ordered Hg0.2Zn0.8Se0.1S0.5Te0.4 (space group No. 160) by r2SCAN+SOC (remark: doubtful: it includes the strain energy of another functional's geometry) => mixing enthalpy with respect to R3m HgZn4Se3Te2 and R3m HgZn4S3Te2 2.485 meV/atom
ordered Ga0.25Al0.75As (space group No. 115), Sn_Ga, substituted fraction x = 1/4 by GGA-PBE => unit cell dimension a 4.097 angstrom, cell parameter along the c axis 11.53 angstrom, average distance from the dopant site to its 4 nearest neighbors 2.693 angstrom, ΔV/V (per-atom volumes) 2.088 %